DFT results

According to vdW-DF-cx, monoclinic ordered W0.4Mo0.6 (C2/m) (+1.5% [100] uniaxial strain) has a density of electronic states g(E) within roughly 0.2 eV on either side of the Fermi level of 0.559 states/eV per atom.

According to PBE, cubic Cr6Co7Ga16 (Fm-3m) has a formation energy per atom of -0.13 eV atom⁻¹.

According to SevenNet-l3i5 (machine-learned potential), tetragonal HfTiNiSi2 (I-4m2) has a volume per atom of 15.1 A^3/atom.

According to HSE06, a sheet of GaSe has a calculated electronic band gap of 2.70 eV.